DFT results

1. Lu₂NBi (P4/nmm, no. 129): HISS (remark: doubtful: the k-points may have missed a band edge, or a crossing of bands) calculated energy band gap 0.15 eV
2. Hg₇Al intermetallic (Fm-3m, no. 225): HSE06 hybrid DFT calculated energy band gap 0.00 eV
3. In2GaP3 (Immm), on the lattice of In2GaAs3: r2SCAN meta-GGA calculated energy band gap 0.00 eV
4. ordered Zn₀.₅Cd₀.₅P₄ (P-1, no. 2), fixed ZnCdAs₈ cell: HSE06 hybrid DFT calculated energy band gap 1.27 eV
5. lithium silver carbide (LiAgC₂) (P-6m2, no. 187), (0001) biaxial strain, ε∥ = +3%, ε⊥ = 0: HSE06+BSE binding energy Eb of the lowest-energy direct exciton 0.499 eV, lowest optically allowed excitonic transition energy 3.026 eV, index of refraction n at a wavelength of 589 nm accounting for electron-hole attraction 2.345
6. C₅H₁₀N₂Se₂ (C2/c, no. 15): rVV10 calculated min. direct gap 2.247 eV
7. Rb2CuBr7 (I4/mmm): r2SCAN meta-GGA V/N 34.3 Å^3/atom
8. V₃Ru₂Fe₂ intermetallic (C2/m, no. 12), spin-parallel state: rVV10 total magnetic moment per atom 0.39 Bohr magnetons per atom
9. MnFe₃ intermetallic (Pmma, no. 51), uniaxial [100] strain of +1.5%: DFT (PBEsol) DOS within ~0.2 eV of EF 1.143 states/eV per atom, spin polarization near the Fermi level 47.96 %, largest single-site spin moment (m_max) 2.207 Bohr magnetons, ΔE vs. the undeformed cell 2.210 meV atom⁻¹, uniaxial normal stress (compression negative) 4.309 GPa
10. Sn₄NbS₈Se₂ (P3m1, no. 156): DFT-LDA DOS within ~0.4 eV of EF 0.181 states/eV per atom
11. Co3PdGe4 (C2/m): r2SCAN meta-GGA DOS within ~0.2 eV of EF 0.570 states/eV per atom, VRH shear modulus G 69.44 GPa, Hill Young's modulus EH 182.3 GPa, Poisson's ratio (Voigt–Reuss–Hill average) 0.313, longitudinal acoustic velocity (polycrystalline average) 5.412 km/s, shear sound speed (polycrystalline) 2.825 km/s
12. vanadium nickel phosphide (V₆NiP) (Pm-3, no. 200): HSE06 hybrid DFT calculated energy band gap 0.00 eV